DFT results

Crystal & Symmetry & Method & Remark & ω_max(Γ) [cm⁻¹] \\
\hline
TlPS₂Se₂ & C2 & PET-OMAD-S+D3(BJ) (machine-learned potential) & without LO-TO splitting & 544 \\